formula	space group	case	method	computed smallest direct gap [eV]
AlTe	R3m	at 2 GPa	PBEsol+D3(BJ)	1.824